Simulation summary

We ran HSE06 hybrid DFT on a (001) slab of Ti$_2$Pt$_3$ (Cmcm) (6.9 Å film) and found that its calculated band gap is 0.0 eV.